Calculated properties

CuPt-ordered In0.5Ga0.5Sb (R3m) was studied in DFT (r2SCAN), where its lattice constant a equals 4.489 Å, its unit cell dimension c equals 22.05 Å, its ρ equals 5.542 g/cc, its mean distance to the closest neighbouring atom equals 2.706 Å and its average distance from Ga to its 4 nearest neighbors equals 2.704 Å.

Within DFT (PBE), cubic MnCoAs (F-43m) is found to have a calculated bandgap of 0.0 eV.

Within PBE+D3(BJ), a free-standing 2D crystal of Sb2SeTe2 (2L, parallel, top-layer Te over bottom-layer Se) is found to have an adhesion energy between the two layers of 0.243 J/m^2.

Within DFT (PBEsol), orthorhombic ordered InP0.5Sb0.25As0.25 (Pmm2) (m/n superlattice, m = 1, n = 1) is found to have a ρ of 5.274 g/cc, a mean distance to the closest neighbouring atom of 2.608 Å, a lattice constant a of 4.301 Å, a b of 8.626 Å, a unit cell dimension c of 6.092 Å and an average distance from As to its 4 nearest neighbors of 2.627 Å.

Within PET-OMat-S+D3(BJ) (machine-learned potential), a free-standing 2D crystal of zirconium disulfide (bilayer, 180° twist, S above subsurface S) is found to have an adhesion energy between the two layers of 0.370 J/m^2.

orthorhombic ordered Hf0.5Ti0.5VSi4 (Amm2) was studied in DFT (PBEsol), where its DOS within ~0.4 eV of E_F equals 0.511 states/eV per atom.

Within DFT (LDA), a sheet of B2CTe (two layers, turned 180°, B over B) (remark: doubtful) is found to have a work function Φ of 3.4 eV.

monoclinic Pd2CoNiGe2Si2 (Pm) (m/n superlattice, m = 1, n = 1) was studied in DFT (PBEsol), where its average distance from Ni to its 10 nearest neighbors equals 2.605 Å and its average distance from Co to its 10 nearest neighbors equals 2.580 Å.